Calculated properties

| Formula | Symmetry | Theory | Largest spin moment on one atom [μB] |
|---|---|---|---|
| ScInCrO5 | Cmc2_1, orthorhombic | PBE+U | 2.170 |